## AuLaSb₂ (P4/nmm)
DFT (r2SCAN) results
r2SCAN electron-phonon resistivity at 300 K in the lowest-resistivity direction: 32.39 μΩ cm

## Cu₂LiSn (P6₃/mmc)
DFT (r2SCAN) results
E_f: -0.2 eV atom⁻¹

## CsNbO₃ (C2/m)
DFT (r2SCAN) results
E_f: -2.7 eV atom⁻¹

## NaCa4(BO3)3 (P1)
DFT (r2SCAN) results
total magnetic moment per atom: 0.0 Bohr magnetons per atom

## LiAu3Al4Ge (Imm2)
DFT (PBEsol) results
volume per atom: 18 Å^3/atom

## AsLi₂Na (P6₃/mmc)
DFT (r2SCAN) results
theoretical Kane energy EP of the lowest direct interband transition: 6.48 eV
theoretical offset of the absorption edge above Eg: 0.05 eV

## CoPTa (P6̄m2)
a learned potential, on a structure that the potential relaxed and DFT didn't results
volume after relaxation with a machine-learning interatomic potential instead of DFT: 13.09 Å^3/atom
ΔEf with both energy and relaxation from an ML potential instead of DFT: -0.674 eV atom⁻¹
MLIP energy above competing phases (MLIP-relaxed structure, no DFT relaxation): 188 meV/atom

## H₃Hg₄Sc (P3m1)
r²SCAN+rVV10 results
LSPR quality factor −ε′/ε″ (λ = 633 nm): 0.00
reflectance at 633 nm: 60 %
reflectance difference between polarizations at 633 nm: 6 points